{"formula": "trigonal RbMgInCl6", "sg": "P312, No. 149", "xc": "DFT (PBEsol)", "remark": "without LO-TO splitting", "highest Γ-point phonon frequency [cm⁻¹]": 301}
{"formula": "monoclinic In3GaSb4", "sg": "Pm, No. 6", "xc": "rSCAN", "remark": "doubtful: it includes the strain energy of another functional's geometry", "ΔEf [eV per atom]": -0.21}
{"formula": "tetragonal BaZnGa3", "sg": "I-4m2, No. 119", "xc": "WC", "DOS near EF (about ±0.2 eV) [states/eV per atom]": 0.353}
{"formula": "cubic Ba4Zr3PbO12", "sg": "Im-3m, No. 229", "xc": "DFT (PBEsol)", "direction-averaged optical dielectric constant": 5.044, "static refractive index n(0) averaged over directions": 2.246, "extraordinary minus ordinary refractive index": 0.000}
{"formula": "tetragonal LiAg3I4", "sg": "I-42m, No. 121", "xc": "PET-MAD-S 1.6 (machine-learned potential)", "cell volume per atom [Å³ per atom]": 34.8}
{"formula": "FeMn4Ge3", "sg": "P4/mmm", "xc": "rev-vdW-DF2", "remark": "doubtful: it includes the strain energy of another functional's geometry", "ΔEf [eV per atom]": 0.05}
{"formula": "tetragonal HfTiMoPd", "sg": "P4mm, No. 99", "xc": "HSE06 hybrid DFT", "ΔEf [eV per atom]": -0.47}
{"formula": "monoclinic TiMo2NbC2", "sg": "Pm, No. 6", "xc": "DFT-LDA", "DOS near EF (about ±0.2 eV) [states/eV per atom]": 0.434}
{"formula": "tetragonal Mg2YSi2", "sg": "P4/mmm, No. 123", "case": "-1.6% biaxial strain in the (001) plane", "xc": "HSEsol", "cell volume per atom [Å³ per atom]": 19.2}
{"formula": "Na2LiInCl6", "sg": "R3", "xc": "r²SCAN+D3(BJ)-ATM", "low-frequency dielectric constant": 6.1}
{"formula": "hexagonal HfPt2Ga", "sg": "P63/mmc, No. 194", "case": "+0.75% biaxial strain in the (11-20) plane", "xc": "DFT (PBEsol)", "frequency of the lowest Γ-point optical mode (negative values denote imaginary frequencies) [cm⁻¹]": 61.89}
{"formula": "CoSc2", "sg": "I4/mcm", "xc": "SevenNet-0 (machine-learned potential)", "remark": "without LO-TO splitting", "highest Γ-point phonon frequency [cm⁻¹]": 162}